Relaxed structures from a DFT study of these cases:
- a 2-atom Sb cluster on Ru(0001), with a quarter layer of O in hcp hollows (2×2)
- a single Sb adatom on Ru(0001), with a quarter layer of O in hcp hollows (2×2)
- a 3-atom Sb cluster on Ru(0001), with a quarter layer of O in hcp hollows (2×2)
- a 4-atom Sb cluster on Ru(0001), with a quarter layer of O in hcp hollows (2×2)
- a 5-atom Sb cluster on Ru(0001), with a quarter layer of O in hcp hollows (2×2)
- a 6-atom Sb cluster on Ru(0001), with a quarter layer of O in hcp hollows (2×2)

They can include metastable forms and reference structures, such as a clean host or a free molecule. Learned potentials proposed many of the starting structures, and made any amorphous part.

A slab (O4Ru64Sb3), relaxed in r2SCAN+rVV10 with the first 32 atoms held:
71
Lattice="10.788 0 0 -5.394 9.3427 0 0 0 26" pbc="T T F"
Ru -0.004 1.56 2
Ru 2.693 1.56 2
Ru 5.39 1.56 2
Ru 8.087 1.56 2
Ru -1.353 3.896 2
Ru 1.344 3.896 2
Ru 4.041 3.896 2
Ru 6.738 3.896 2
Ru -2.701 6.231 2
Ru -0.004 6.231 2
Ru 2.693 6.231 2
Ru 5.39 6.231 2
Ru -4.05 8.567 2
Ru -1.353 8.567 2
Ru 1.344 8.567 2
Ru 4.041 8.567 2
Ru 1.344 0.781 4.126
Ru 4.041 0.781 4.126
Ru 6.738 0.781 4.126
Ru 9.435 0.781 4.126
Ru -0.004 3.117 4.126
Ru 2.693 3.117 4.126
Ru 5.39 3.117 4.126
Ru 8.087 3.117 4.126
Ru -1.353 5.453 4.126
Ru 1.344 5.453 4.126
Ru 4.041 5.453 4.126
Ru 6.738 5.453 4.126
Ru -2.701 7.788 4.126
Ru -0.004 7.788 4.126
Ru 2.693 7.788 4.126
Ru 5.39 7.788 4.126
Ru 0.002 1.558 6.219
Ru 5.383 1.558 6.219
Ru -2.701 6.239 6.223
Ru 2.693 6.235 6.215
Ru 2.693 1.526 6.284
Ru 8.087 1.544 6.263
Ru -1.331 3.906 6.255
Ru 1.332 3.911 6.263
Ru 4.054 3.91 6.263
Ru 6.717 3.906 6.255
Ru -0.001 6.2 6.254
Ru 5.387 6.2 6.254
Ru -4.02 8.586 6.279
Ru -1.382 8.586 6.279
Ru 1.373 8.588 6.252
Ru 4.013 8.588 6.252
Ru 2.693 3.099 8.275
Ru 8.087 3.119 8.257
Ru -0.001 3.225 8.346
Ru 5.386 3.225 8.346
Ru -1.269 5.386 8.342
Ru 6.655 5.386 8.342
Ru 0.025 7.769 8.285
Ru 5.361 7.769 8.285
Ru 6.825 0.746 8.355
Ru 9.349 0.745 8.355
Ru 1.386 0.782 8.436
Ru 3.999 0.782 8.436
Ru 1.271 5.406 8.36
Ru 4.114 5.406 8.359
Ru 2.693 7.882 8.358
Ru -2.701 7.801 8.527
O -0.104 1.677 9.526
O 5.49 1.677 9.526
O -2.701 6 9.544
O 2.693 6.235 9.493
Sb -4.381 8.464 10.537
Sb -1.022 8.464 10.538
Sb -2.702 8.461 12.705

A slab (O4Ru64Sb3), relaxed in r2SCAN+rVV10 with the first 32 atoms held:
71
Lattice="10.788 0 0 -5.394 9.3427 0 0 0 26" pbc="T T F"
Ru -0.004 1.56 2
Ru 2.693 1.56 2
Ru 5.39 1.56 2
Ru 8.087 1.56 2
Ru -1.353 3.896 2
Ru 1.344 3.896 2
Ru 4.041 3.896 2
Ru 6.738 3.896 2
Ru -2.701 6.231 2
Ru -0.004 6.231 2
Ru 2.693 6.231 2
Ru 5.39 6.231 2
Ru -4.05 8.567 2
Ru -1.353 8.567 2
Ru 1.344 8.567 2
Ru 4.041 8.567 2
Ru 1.344 0.781 4.126
Ru 4.041 0.781 4.126
Ru 6.738 0.781 4.126
Ru 9.435 0.781 4.126
Ru -0.004 3.117 4.126
Ru 2.693 3.117 4.126
Ru 5.39 3.117 4.126
Ru 8.087 3.117 4.126
Ru -1.353 5.453 4.126
Ru 1.344 5.453 4.126
Ru 4.041 5.453 4.126
Ru 6.738 5.453 4.126
Ru -2.701 7.788 4.126
Ru -0.004 7.788 4.126
Ru 2.693 7.788 4.126
Ru 5.39 7.788 4.126
Ru -0.006 1.566 6.219
Ru 5.386 1.558 6.215
Ru -2.697 6.226 6.219
Ru 2.686 6.227 6.223
Ru 2.688 1.525 6.254
Ru 8.079 1.542 6.263
Ru -1.325 3.912 6.282
Ru 1.312 3.911 6.28
Ru 4.07 3.909 6.254
Ru 6.718 3.899 6.263
Ru -0.007 6.196 6.281
Ru 5.391 6.207 6.255
Ru -4.036 8.575 6.263
Ru -1.386 8.581 6.253
Ru 1.37 8.585 6.254
Ru 4.021 8.58 6.255
Ru 9.341 0.731 8.346
Ru 2.724 3.101 8.286
Ru 8.102 3.126 8.275
Ru 4.141 5.413 8.342
Ru 6.647 5.396 8.347
Ru -0.002 7.823 8.286
Ru 5.387 7.787 8.257
Ru 2.708 7.894 8.342
Ru 1.418 0.725 8.356
Ru 3.96 0.735 8.359
Ru 6.816 0.741 8.36
Ru -0.026 3.152 8.436
Ru 5.394 3.204 8.36
Ru -1.333 5.416 8.436
Ru -2.713 7.881 8.356
Ru 1.333 5.446 8.526
O -0.056 1.413 9.528
O 5.386 1.558 9.493
O -2.853 6.26 9.528
O 2.893 6.347 9.543
Sb 1.591 3.662 10.537
Sb -0.082 6.564 10.537
Sb 0.709 5.088 12.708

A slab (O4Ru64Sb3), relaxed in r2SCAN+rVV10 with the first 32 atoms held:
71
Lattice="10.788 0 0 -5.394 9.3427 0 0 0 26" pbc="T T F"
Ru -0.004 1.56 2
Ru 2.693 1.56 2
Ru 5.39 1.56 2
Ru 8.087 1.56 2
Ru -1.353 3.896 2
Ru 1.344 3.896 2
Ru 4.041 3.896 2
Ru 6.738 3.896 2
Ru -2.701 6.231 2
Ru -0.004 6.231 2
Ru 2.693 6.231 2
Ru 5.39 6.231 2
Ru -4.05 8.567 2
Ru -1.353 8.567 2
Ru 1.344 8.567 2
Ru 4.041 8.567 2
Ru 1.344 0.781 4.126
Ru 4.041 0.781 4.126
Ru 6.738 0.781 4.126
Ru 9.435 0.781 4.126
Ru -0.004 3.117 4.126
Ru 2.693 3.117 4.126
Ru 5.39 3.117 4.126
Ru 8.087 3.117 4.126
Ru -1.353 5.453 4.126
Ru 1.344 5.453 4.126
Ru 4.041 5.453 4.126
Ru 6.738 5.453 4.126
Ru -2.701 7.788 4.126
Ru -0.004 7.788 4.126
Ru 2.693 7.788 4.126
Ru 5.39 7.788 4.126
Ru 8.084 1.545 6.239
Ru -0.003 1.556 6.209
Ru 2.681 1.553 6.246
Ru -1.335 3.9 6.247
Ru 6.728 3.906 6.226
Ru -2.701 6.232 6.231
Ru 2.701 6.234 6.208
Ru 1.355 8.565 6.216
Ru 5.394 1.561 6.263
Ru 1.321 3.908 6.256
Ru 4.049 3.91 6.251
Ru -0.013 6.216 6.263
Ru 5.384 6.197 6.266
Ru -4.018 8.569 6.256
Ru -1.362 8.554 6.255
Ru 4.017 8.568 6.252
Ru 1.383 0.731 8.338
Ru 9.396 0.706 8.333
Ru 2.697 3.115 8.334
Ru 8.023 3.078 8.285
Ru 0.023 7.82 8.302
Ru 5.4 7.782 8.26
Ru 2.694 7.915 8.345
Ru 3.984 0.798 8.352
Ru 6.801 0.79 8.385
Ru -0.042 3.131 8.411
Ru -1.298 5.397 8.364
Ru 4.159 5.416 8.374
Ru 6.671 5.437 8.359
Ru 1.313 5.48 8.405
Ru -2.702 7.849 8.45
Ru 5.42 3.137 8.49
O -0.038 1.396 9.543
O -2.725 6.129 9.535
O 2.828 6.345 9.497
O 6.875 2.312 9.716
Sb 1.122 4.029 10.537
Sb -1.126 8.595 10.514
Sb 3.922 2.423 10.565

A slab (O4Ru64Sb3), relaxed in RPBE with the first 32 atoms held:
71
Lattice="10.788 0 0 -5.394 9.3427 0 0 0 26" pbc="T T F"
Ru -0.004 1.56 2
Ru 2.693 1.56 2
Ru 5.39 1.56 2
Ru 8.087 1.56 2
Ru -1.353 3.896 2
Ru 1.344 3.896 2
Ru 4.041 3.896 2
Ru 6.738 3.896 2
Ru -2.701 6.231 2
Ru -0.004 6.231 2
Ru 2.693 6.231 2
Ru 5.39 6.231 2
Ru -4.05 8.567 2
Ru -1.353 8.567 2
Ru 1.344 8.567 2
Ru 4.041 8.567 2
Ru 1.344 0.781 4.126
Ru 4.041 0.781 4.126
Ru 6.738 0.781 4.126
Ru 9.435 0.781 4.126
Ru -0.004 3.117 4.126
Ru 2.693 3.117 4.126
Ru 5.39 3.117 4.126
Ru 8.087 3.117 4.126
Ru -1.353 5.453 4.126
Ru 1.344 5.453 4.126
Ru 4.041 5.453 4.126
Ru 6.738 5.453 4.126
Ru -2.701 7.788 4.126
Ru -0.004 7.788 4.126
Ru 2.693 7.788 4.126
Ru 5.39 7.788 4.126
Ru 5.39 1.56 6.249
Ru 2.695 1.546 6.3
Ru 8.085 1.546 6.3
Ru -0.004 1.566 6.268
Ru -1.341 3.902 6.333
Ru 1.333 3.902 6.333
Ru 4.054 3.9 6.3
Ru 6.726 3.9 6.3
Ru -2.696 6.228 6.268
Ru -0.004 6.218 6.333
Ru 2.687 6.228 6.268
Ru 5.39 6.216 6.298
Ru -4.036 8.574 6.298
Ru -1.363 8.575 6.3
Ru 1.355 8.575 6.3
Ru 4.028 8.575 6.298
Ru 5.39 7.788 8.338
Ru 1.422 0.725 8.426
Ru 3.978 0.745 8.445
Ru 6.801 0.745 8.445
Ru 9.357 0.725 8.426
Ru 2.706 3.109 8.4
Ru 8.073 3.109 8.4
Ru 5.39 3.19 8.445
Ru 4.129 5.413 8.426
Ru 6.651 5.414 8.426
Ru -0.004 7.804 8.401
Ru -2.711 7.884 8.426
Ru 2.702 7.884 8.426
Ru -0.004 3.127 8.623
Ru -1.344 5.447 8.623
Ru 1.336 5.448 8.622
O 5.39 1.559 9.647
O -0.004 1.288 9.683
O -2.936 6.367 9.684
O 2.929 6.367 9.683
Sb -1.612 3.745 10.742
Sb 1.605 3.746 10.743
Sb -0.004 6.531 10.742

A slab (O4Ru64Sb3), relaxed in PBEsol with the first 32 atoms held:
71
Lattice="10.788 0 0 -5.394 9.3427 0 0 0 26" pbc="T T F"
Ru -0.004 1.56 2
Ru 2.693 1.56 2
Ru 5.39 1.56 2
Ru 8.087 1.56 2
Ru -1.353 3.896 2
Ru 1.344 3.896 2
Ru 4.041 3.896 2
Ru 6.738 3.896 2
Ru -2.701 6.231 2
Ru -0.004 6.231 2
Ru 2.693 6.231 2
Ru 5.39 6.231 2
Ru -4.05 8.567 2
Ru -1.353 8.567 2
Ru 1.344 8.567 2
Ru 4.041 8.567 2
Ru 1.344 0.781 4.126
Ru 4.041 0.781 4.126
Ru 6.738 0.781 4.126
Ru 9.435 0.781 4.126
Ru -0.004 3.117 4.126
Ru 2.693 3.117 4.126
Ru 5.39 3.117 4.126
Ru 8.087 3.117 4.126
Ru -1.353 5.453 4.126
Ru 1.344 5.453 4.126
Ru 4.041 5.453 4.126
Ru 6.738 5.453 4.126
Ru -2.701 7.788 4.126
Ru -0.004 7.788 4.126
Ru 2.693 7.788 4.126
Ru 5.39 7.788 4.126
Ru 2.694 1.541 6.242
Ru 8.085 1.541 6.242
Ru -0.004 1.563 6.22
Ru 5.39 1.56 6.205
Ru 4.058 3.904 6.242
Ru 6.722 3.904 6.242
Ru -2.698 6.229 6.22
Ru 2.69 6.229 6.22
Ru 5.39 6.218 6.241
Ru -4.038 8.573 6.241
Ru -1.368 8.577 6.242
Ru 1.36 8.577 6.242
Ru 4.03 8.574 6.242
Ru -1.34 3.903 6.266
Ru 1.332 3.903 6.266
Ru -0.004 6.217 6.266
Ru 5.39 7.788 8.249
Ru 1.429 0.724 8.325
Ru 3.973 0.742 8.339
Ru 6.807 0.742 8.339
Ru 9.351 0.724 8.326
Ru 2.711 3.107 8.289
Ru 8.069 3.107 8.289
Ru 5.39 3.196 8.339
Ru 4.133 5.408 8.326
Ru 6.647 5.408 8.326
Ru -0.004 7.809 8.289
Ru -2.708 7.889 8.326
Ru 2.7 7.89 8.326
Ru -0.004 3.128 8.469
Ru -1.342 5.447 8.469
Ru 1.334 5.447 8.469
O -0.004 1.33 9.514
O 5.39 1.559 9.478
O -2.899 6.345 9.514
O 2.892 6.345 9.514
Sb -1.59 3.758 10.555
Sb 1.582 3.758 10.555
Sb -0.004 6.505 10.555

A slab (O4Ru64Sb3), relaxed in RPBE with the first 32 atoms held:
71
Lattice="10.788 0 0 -5.394 9.3427 0 0 0 26" pbc="T T F"
Ru -0.004 1.56 2
Ru 2.693 1.56 2
Ru 5.39 1.56 2
Ru 8.087 1.56 2
Ru -1.353 3.896 2
Ru 1.344 3.896 2
Ru 4.041 3.896 2
Ru 6.738 3.896 2
Ru -2.701 6.231 2
Ru -0.004 6.231 2
Ru 2.693 6.231 2
Ru 5.39 6.231 2
Ru -4.05 8.567 2
Ru -1.353 8.567 2
Ru 1.344 8.567 2
Ru 4.041 8.567 2
Ru 1.344 0.781 4.126
Ru 4.041 0.781 4.126
Ru 6.738 0.781 4.126
Ru 9.435 0.781 4.126
Ru -0.004 3.117 4.126
Ru 2.693 3.117 4.126
Ru 5.39 3.117 4.126
Ru 8.087 3.117 4.126
Ru -1.353 5.453 4.126
Ru 1.344 5.453 4.126
Ru 4.041 5.453 4.126
Ru 6.738 5.453 4.126
Ru -2.701 7.788 4.126
Ru -0.004 7.788 4.126
Ru 2.693 7.788 4.126
Ru 5.39 7.788 4.126
Ru 2.693 1.529 6.339
Ru 8.087 1.544 6.315
Ru 0.002 1.557 6.259
Ru 5.383 1.558 6.259
Ru -1.333 3.905 6.305
Ru 1.335 3.908 6.312
Ru 4.051 3.908 6.312
Ru 6.719 3.905 6.305
Ru -2.701 6.24 6.264
Ru -0.002 6.208 6.307
Ru 2.693 6.234 6.254
Ru 5.387 6.208 6.307
Ru -4.023 8.582 6.337
Ru -1.379 8.582 6.337
Ru 1.367 8.584 6.306
Ru 4.019 8.584 6.306
Ru 8.087 3.118 8.342
Ru 2.693 3.102 8.365
Ru -0.001 3.212 8.441
Ru 5.387 3.212 8.441
Ru -1.279 5.391 8.434
Ru 6.665 5.391 8.434
Ru 0.021 7.771 8.385
Ru 5.365 7.771 8.385
Ru 6.815 0.75 8.451
Ru 9.358 0.75 8.451
Ru 1.381 0.786 8.544
Ru 4.005 0.786 8.544
Ru 1.278 5.409 8.454
Ru 4.107 5.409 8.454
Ru 2.693 7.871 8.453
Ru -2.701 7.792 8.658
O 2.693 6.23 9.643
O -0.112 1.684 9.683
O 5.498 1.684 9.683
O -2.701 5.977 9.697
Sb -4.395 8.473 10.705
Sb -1.008 8.474 10.706
Sb -2.701 8.487 12.92

A slab (O4Ru64Sb3), relaxed in PBEsol with the first 32 atoms held:
71
Lattice="10.788 0 0 -5.394 9.3427 0 0 0 26" pbc="T T F"
Ru -0.004 1.56 2
Ru 2.693 1.56 2
Ru 5.39 1.56 2
Ru 8.087 1.56 2
Ru -1.353 3.896 2
Ru 1.344 3.896 2
Ru 4.041 3.896 2
Ru 6.738 3.896 2
Ru -2.701 6.231 2
Ru -0.004 6.231 2
Ru 2.693 6.231 2
Ru 5.39 6.231 2
Ru -4.05 8.567 2
Ru -1.353 8.567 2
Ru 1.344 8.567 2
Ru 4.041 8.567 2
Ru 1.344 0.781 4.126
Ru 4.041 0.781 4.126
Ru 6.738 0.781 4.126
Ru 9.435 0.781 4.126
Ru -0.004 3.117 4.126
Ru 2.693 3.117 4.126
Ru 5.39 3.117 4.126
Ru 8.087 3.117 4.126
Ru -1.353 5.453 4.126
Ru 1.344 5.453 4.126
Ru 4.041 5.453 4.126
Ru 6.738 5.453 4.126
Ru -2.701 7.788 4.126
Ru -0.004 7.788 4.126
Ru 2.693 7.788 4.126
Ru 5.39 7.788 4.126
Ru 0.001 1.558 6.213
Ru 5.385 1.558 6.213
Ru -1.333 3.906 6.248
Ru 6.719 3.906 6.248
Ru -2.701 6.238 6.216
Ru -0.002 6.202 6.247
Ru 2.693 6.235 6.21
Ru 5.388 6.202 6.247
Ru 1.372 8.587 6.246
Ru 4.014 8.587 6.246
Ru 2.693 1.53 6.274
Ru 8.087 1.544 6.256
Ru 1.333 3.91 6.255
Ru 4.053 3.91 6.255
Ru -4.022 8.585 6.27
Ru -1.38 8.585 6.27
Ru 8.087 3.119 8.248
Ru 6.82 0.747 8.343
Ru 9.353 0.747 8.343
Ru 2.693 3.103 8.264
Ru -0.002 3.218 8.333
Ru 5.387 3.218 8.333
Ru -1.275 5.39 8.33
Ru 1.274 5.407 8.345
Ru 4.111 5.407 8.345
Ru 6.661 5.39 8.33
Ru 0.026 7.768 8.277
Ru 5.36 7.768 8.277
Ru 2.693 7.875 8.344
Ru 1.383 0.789 8.414
Ru 4.002 0.789 8.414
Ru -2.701 7.803 8.496
O -0.102 1.67 9.512
O 5.487 1.67 9.512
O -2.701 6.018 9.527
O 2.693 6.232 9.475
Sb -4.365 8.482 10.512
Sb -1.038 8.482 10.512
Sb -2.701 8.423 12.691

A slab (O4Ru64Sb4), relaxed in r2SCAN+rVV10 with the first 32 atoms held:
72
Lattice="10.788 0 0 -5.394 9.3427 0 0 0 26" pbc="T T F"
Ru -0.004 1.56 2
Ru 2.693 1.56 2
Ru 5.39 1.56 2
Ru 8.087 1.56 2
Ru -1.353 3.896 2
Ru 1.344 3.896 2
Ru 4.041 3.896 2
Ru 6.738 3.896 2
Ru -2.701 6.231 2
Ru -0.004 6.231 2
Ru 2.693 6.231 2
Ru 5.39 6.231 2
Ru -4.05 8.567 2
Ru -1.353 8.567 2
Ru 1.344 8.567 2
Ru 4.041 8.567 2
Ru 1.344 0.781 4.126
Ru 4.041 0.781 4.126
Ru 6.738 0.781 4.126
Ru 9.435 0.781 4.126
Ru -0.004 3.117 4.126
Ru 2.693 3.117 4.126
Ru 5.39 3.117 4.126
Ru 8.087 3.117 4.126
Ru -1.353 5.453 4.126
Ru 1.344 5.453 4.126
Ru 4.041 5.453 4.126
Ru 6.738 5.453 4.126
Ru -2.701 7.788 4.126
Ru -0.004 7.788 4.126
Ru 2.693 7.788 4.126
Ru 5.39 7.788 4.126
Ru 8.088 1.543 6.241
Ru -0.006 1.568 6.201
Ru 5.396 1.556 6.187
Ru 6.715 3.898 6.246
Ru -2.7 6.218 6.21
Ru 2.688 6.231 6.206
Ru 5.388 6.209 6.246
Ru 1.357 8.579 6.229
Ru 4.035 8.579 6.239
Ru 2.694 1.554 6.291
Ru -1.325 3.906 6.254
Ru 1.329 3.902 6.293
Ru 4.057 3.901 6.268
Ru -0.019 6.214 6.271
Ru -4.034 8.581 6.27
Ru -1.377 8.574 6.256
Ru 6.823 0.723 8.323
Ru 9.341 0.727 8.326
Ru 8.097 3.122 8.258
Ru 6.666 5.406 8.324
Ru 0.009 7.807 8.298
Ru 5.382 7.78 8.261
Ru 2.702 7.905 8.311
Ru 4.013 0.744 8.399
Ru 1.379 0.754 8.404
Ru 2.716 3.12 8.401
Ru 5.429 3.135 8.392
Ru -0.014 3.153 8.425
Ru -1.336 5.413 8.442
Ru 4.121 5.455 8.395
Ru -2.721 7.83 8.407
Ru 1.313 5.449 8.475
O -0.151 1.464 9.542
O 5.529 1.467 9.547
O 2.795 6.418 9.536
O -2.858 6.149 9.567
Sb 2.719 0.028 10.547
Sb 1.29 3.803 10.637
Sb 4.343 4.037 10.571
Sb -0.122 6.509 10.55

A slab (O4Ru64Sb4), relaxed in r2SCAN+rVV10 with the first 32 atoms held:
72
Lattice="10.788 0 0 -5.394 9.3427 0 0 0 26" pbc="T T F"
Ru -0.004 1.56 2
Ru 2.693 1.56 2
Ru 5.39 1.56 2
Ru 8.087 1.56 2
Ru -1.353 3.896 2
Ru 1.344 3.896 2
Ru 4.041 3.896 2
Ru 6.738 3.896 2
Ru -2.701 6.231 2
Ru -0.004 6.231 2
Ru 2.693 6.231 2
Ru 5.39 6.231 2
Ru -4.05 8.567 2
Ru -1.353 8.567 2
Ru 1.344 8.567 2
Ru 4.041 8.567 2
Ru 1.344 0.781 4.126
Ru 4.041 0.781 4.126
Ru 6.738 0.781 4.126
Ru 9.435 0.781 4.126
Ru -0.004 3.117 4.126
Ru 2.693 3.117 4.126
Ru 5.39 3.117 4.126
Ru 8.087 3.117 4.126
Ru -1.353 5.453 4.126
Ru 1.344 5.453 4.126
Ru 4.041 5.453 4.126
Ru 6.738 5.453 4.126
Ru -2.701 7.788 4.126
Ru -0.004 7.788 4.126
Ru 2.693 7.788 4.126
Ru 5.39 7.788 4.126
Ru -0.017 1.565 6.21
Ru 5.396 1.557 6.2
Ru -1.339 3.914 6.246
Ru 1.325 3.908 6.246
Ru 4.054 3.895 6.239
Ru 6.723 3.903 6.241
Ru -2.708 6.228 6.187
Ru 2.694 6.236 6.206
Ru 5.394 6.214 6.23
Ru 2.697 1.54 6.271
Ru 8.081 1.531 6.255
Ru -0.007 6.215 6.269
Ru -4.032 8.584 6.257
Ru -1.359 8.569 6.292
Ru 1.357 8.577 6.293
Ru 4.033 8.589 6.271
Ru 2.689 3.128 8.262
Ru 8.086 3.106 8.258
Ru -0.01 3.203 8.324
Ru 5.389 3.226 8.326
Ru 4.137 5.386 8.312
Ru 6.645 5.408 8.324
Ru 5.399 7.768 8.299
Ru 1.389 0.779 8.406
Ru 4 0.765 8.404
Ru 6.773 0.773 8.424
Ru 9.393 0.786 8.442
Ru -1.357 5.41 8.392
Ru 1.305 5.382 8.395
Ru -2.72 7.832 8.4
Ru -0.013 7.766 8.404
Ru 2.705 7.818 8.473
O 5.377 1.735 9.543
O 2.803 6.05 9.535
O -2.851 6.157 9.547
O 0.002 1.738 9.567
Sb -2.696 9.312 10.545
Sb -0.033 5.906 10.57
Sb 4.341 8.529 10.552
Sb 1.298 8.665 10.638

A slab (O4Ru64Sb4), relaxed in r2SCAN+rVV10 with the first 32 atoms held:
72
Lattice="10.788 0 0 -5.394 9.3427 0 0 0 26" pbc="T T F"
Ru -0.004 1.56 2
Ru 2.693 1.56 2
Ru 5.39 1.56 2
Ru 8.087 1.56 2
Ru -1.353 3.896 2
Ru 1.344 3.896 2
Ru 4.041 3.896 2
Ru 6.738 3.896 2
Ru -2.701 6.231 2
Ru -0.004 6.231 2
Ru 2.693 6.231 2
Ru 5.39 6.231 2
Ru -4.05 8.567 2
Ru -1.353 8.567 2
Ru 1.344 8.567 2
Ru 4.041 8.567 2
Ru 1.344 0.781 4.126
Ru 4.041 0.781 4.126
Ru 6.738 0.781 4.126
Ru 9.435 0.781 4.126
Ru -0.004 3.117 4.126
Ru 2.693 3.117 4.126
Ru 5.39 3.117 4.126
Ru 8.087 3.117 4.126
Ru -1.353 5.453 4.126
Ru 1.344 5.453 4.126
Ru 4.041 5.453 4.126
Ru 6.738 5.453 4.126
Ru -2.701 7.788 4.126
Ru -0.004 7.788 4.126
Ru 2.693 7.788 4.126
Ru 5.39 7.788 4.126
Ru -0.004 1.575 6.227
Ru 5.39 1.562 6.211
Ru 4.068 3.908 6.239
Ru 6.711 3.909 6.239
Ru -2.694 6.229 6.229
Ru 2.685 6.229 6.229
Ru 5.39 6.212 6.25
Ru -4.036 8.578 6.249
Ru -1.373 8.579 6.242
Ru 1.365 8.578 6.242
Ru 4.028 8.578 6.248
Ru 2.693 1.534 6.252
Ru 8.087 1.533 6.252
Ru -1.325 3.912 6.282
Ru 1.317 3.913 6.282
Ru -0.004 6.194 6.31
Ru 5.39 7.791 8.25
Ru 1.431 0.72 8.339
Ru 9.348 0.719 8.338
Ru 2.724 3.099 8.276
Ru 8.056 3.098 8.276
Ru 5.39 3.206 8.345
Ru 4.14 5.409 8.335
Ru 6.638 5.408 8.335
Ru -0.004 7.822 8.281
Ru -2.71 7.895 8.341
Ru 2.702 7.894 8.34
Ru 3.968 0.732 8.355
Ru 6.811 0.732 8.354
Ru -0.004 3.12 8.533
Ru -1.334 5.459 8.542
Ru 1.324 5.458 8.543
O -0.006 1.31 9.541
O 5.388 1.569 9.489
O -2.925 6.35 9.536
O 2.914 6.35 9.537
Sb -1.73 3.677 10.572
Sb 1.719 3.676 10.572
Sb -0.005 6.645 10.563
Sb -0.006 3.185 12.663

A slab (O4Ru64Sb4), relaxed in r2SCAN+rVV10 with the first 32 atoms held:
72
Lattice="10.788 0 0 -5.394 9.3427 0 0 0 26" pbc="T T F"
Ru -0.004 1.56 2
Ru 2.693 1.56 2
Ru 5.39 1.56 2
Ru 8.087 1.56 2
Ru -1.353 3.896 2
Ru 1.344 3.896 2
Ru 4.041 3.896 2
Ru 6.738 3.896 2
Ru -2.701 6.231 2
Ru -0.004 6.231 2
Ru 2.693 6.231 2
Ru 5.39 6.231 2
Ru -4.05 8.567 2
Ru -1.353 8.567 2
Ru 1.344 8.567 2
Ru 4.041 8.567 2
Ru 1.344 0.781 4.126
Ru 4.041 0.781 4.126
Ru 6.738 0.781 4.126
Ru 9.435 0.781 4.126
Ru -0.004 3.117 4.126
Ru 2.693 3.117 4.126
Ru 5.39 3.117 4.126
Ru 8.087 3.117 4.126
Ru -1.353 5.453 4.126
Ru 1.344 5.453 4.126
Ru 4.041 5.453 4.126
Ru 6.738 5.453 4.126
Ru -2.701 7.788 4.126
Ru -0.004 7.788 4.126
Ru 2.693 7.788 4.126
Ru 5.39 7.788 4.126
Ru -0.004 1.566 6.191
Ru 5.39 1.56 6.207
Ru -2.696 6.228 6.191
Ru 2.687 6.228 6.191
Ru 2.693 1.536 6.275
Ru 8.088 1.536 6.275
Ru -1.33 3.907 6.255
Ru 1.322 3.908 6.255
Ru 4.063 3.907 6.275
Ru 6.718 3.908 6.275
Ru -0.003 6.206 6.255
Ru 5.39 6.209 6.252
Ru -4.03 8.577 6.252
Ru -1.373 8.579 6.275
Ru 1.365 8.577 6.276
Ru 4.022 8.578 6.25
Ru 2.679 3.125 8.279
Ru 8.101 3.125 8.279
Ru -0.004 3.223 8.346
Ru -1.261 5.4 8.345
Ru 1.253 5.399 8.346
Ru -0.004 7.772 8.279
Ru 5.389 7.788 8.276
Ru 3.988 0.75 8.395
Ru 6.793 0.75 8.395
Ru 1.394 0.758 8.405
Ru 9.387 0.758 8.403
Ru 5.391 3.179 8.395
Ru 4.086 5.421 8.405
Ru 6.694 5.421 8.404
Ru -2.696 7.843 8.404
Ru 2.689 7.842 8.403
O 5.39 1.56 9.538
O -0.004 1.688 9.531
O -2.591 6.167 9.53
O 2.582 6.167 9.531
Sb 5.39 4.699 10.614
Sb -2.722 9.333 10.614
Sb 2.72 9.33 10.612
Sb 5.399 7.785 10.812

A slab (O4Ru64Sb4), relaxed in RPBE with the first 32 atoms held:
72
Lattice="10.788 0 0 -5.394 9.3427 0 0 0 26" pbc="T T F"
Ru -0.004 1.56 2
Ru 2.693 1.56 2
Ru 5.39 1.56 2
Ru 8.087 1.56 2
Ru -1.353 3.896 2
Ru 1.344 3.896 2
Ru 4.041 3.896 2
Ru 6.738 3.896 2
Ru -2.701 6.231 2
Ru -0.004 6.231 2
Ru 2.693 6.231 2
Ru 5.39 6.231 2
Ru -4.05 8.567 2
Ru -1.353 8.567 2
Ru 1.344 8.567 2
Ru 4.041 8.567 2
Ru 1.344 0.781 4.126
Ru 4.041 0.781 4.126
Ru 6.738 0.781 4.126
Ru 9.435 0.781 4.126
Ru -0.004 3.117 4.126
Ru 2.693 3.117 4.126
Ru 5.39 3.117 4.126
Ru 8.087 3.117 4.126
Ru -1.353 5.453 4.126
Ru 1.344 5.453 4.126
Ru 4.041 5.453 4.126
Ru 6.738 5.453 4.126
Ru -2.701 7.788 4.126
Ru -0.004 7.788 4.126
Ru 2.693 7.788 4.126
Ru 5.39 7.788 4.126
Ru -0.004 1.564 6.23
Ru 5.39 1.56 6.248
Ru -2.697 6.229 6.231
Ru 2.689 6.229 6.23
Ru 2.692 1.539 6.33
Ru 8.087 1.539 6.33
Ru -1.337 3.904 6.301
Ru 1.329 3.904 6.301
Ru 4.059 3.906 6.33
Ru 6.721 3.906 6.33
Ru -0.004 6.213 6.301
Ru 5.39 6.217 6.311
Ru -4.037 8.574 6.311
Ru -1.371 8.577 6.33
Ru 1.363 8.577 6.33
Ru 4.029 8.574 6.31
Ru 2.679 3.125 8.368
Ru 8.1 3.125 8.368
Ru -0.004 3.212 8.433
Ru -1.27 5.405 8.433
Ru 1.262 5.405 8.434
Ru -0.004 7.773 8.368
Ru 5.39 7.788 8.391
Ru 1.385 0.767 8.512
Ru 4.001 0.758 8.497
Ru 6.778 0.758 8.497
Ru 9.395 0.767 8.512
Ru 5.39 3.163 8.497
Ru 4.073 5.425 8.512
Ru 6.706 5.425 8.512
Ru -2.693 7.83 8.512
Ru 2.685 7.83 8.512
O 5.39 1.56 9.705
O -0.004 1.704 9.687
O -2.576 6.159 9.687
O 2.568 6.16 9.687
Sb 5.389 4.702 10.756
Sb -2.726 9.332 10.757
Sb 2.719 9.331 10.755
Sb 5.394 7.787 10.981
